Computed values

Q: What does r2SCAN give for the recoil ejection of SiHCl from the surface of (100)-oriented Si₀.₅Ge₀.₅ (2×1 reconstruction, starting termination of one H per dimer atom, subsequent HCl uptake of 3.3 nm⁻²) (T = 0 K, supercell area 1.22 nm², outward normal recoil of the whole SiHCl species, with its Si atom 3.49 Å deeper than the topmost atom and 2 Si–Ge bonds to the surface)?
A: The mean Si–Ge anchoring bond length, pre-kick is 2.35 Å, the Si-H interatomic distance within the group, before the kick is 1.49 Å, the Si-Cl interatomic distance within the group, before the kick is 2.06 Å and the Q_Bader(group) before recoil is 0.16 e.